Simulation summary

hexagonal Sn3Pt2NiLa3 [No. 189] was studied in r²SCAN, where its partial DOS of La 5d states at EF per eV and La atom equals 0.30, its partial DOS of La 4f states at EF per eV and La atom equals 0.053, its partial DOS of Ni 3d states at EF per eV and Ni atom equals 0.46, its partial DOS of Pt 5d states at EF per eV and Pt atom equals 0.096, its partial DOS of Sn 5s states at EF per eV and Sn atom equals 0.061 and its partial DOS of Sn 5p states at EF per eV and Sn atom equals 0.20.
tetragonal Zn5Au2Ag [No. 139] was studied in r²SCAN, where its partial DOS of Ag 4d states at EF per eV and Ag atom equals 0.040, its partial DOS of Au 5d states at EF per eV and Au atom equals 0.046 and its partial DOS of Zn 3d states at EF per eV and Zn atom equals 0.005.
Within r²SCAN, Pd3Au4Al4 [Immm] is found to have a partial DOS of Pd 4d states at EF per eV and Pd atom of 0.19, a partial DOS of Au 5d states at EF per eV and Au atom of 0.062 and a partial DOS of Al 3p states at EF per eV and Al atom of 0.31.
Within r2SCAN+rVV10, monoclinic UCu2K2Te4 [No. 12] is found to have a partial DOS of Cu 3d states at EF per eV and Cu atom of 0.061, a partial DOS of U 6d states at EF per eV and U atom of 0.062, a partial DOS of U 5f states at EF per eV and U atom of 1.57, a partial DOS of Te 5s states at EF per eV and Te atom of 0.003 and a partial DOS of Te 5p states at EF per eV and Te atom of 0.14.
hexagonal In2CoSc6 [No. 189] was studied in r²SCAN, where its partial DOS of Sc 3d states at EF per eV and Sc atom equals 0.63, its partial DOS of Co 3d states at EF per eV and Co atom equals 0.16, its partial DOS of In 5s states at EF per eV and In atom equals 0.016 and its partial DOS of In 5p states at EF per eV and In atom equals 0.22.
Within r²SCAN, orthorhombic SnPt6Mg5 [No. 65] is found to have a partial DOS of Pt 5d states at EF per eV and Pt atom of 0.14, a partial DOS of Sn 5s states at EF per eV and Sn atom of 0.064 and a partial DOS of Sn 5p states at EF per eV and Sn atom of 0.39.
Mg3Al [P63/mmc] was studied in r²SCAN, where its partial DOS of Al 3p states at EF per eV and Al atom equals 0.67.
monoclinic Ir2Sr2Ge [No. 15] was studied in r²SCAN, where its partial DOS of Sr 4d states at EF per eV and Sr atom equals 0.14, its partial DOS of Ir 5d states at EF per eV and Ir atom equals 0.19, its partial DOS of Ge 4s states at EF per eV and Ge atom equals 0.015 and its partial DOS of Ge 4p states at EF per eV and Ge atom equals 0.19.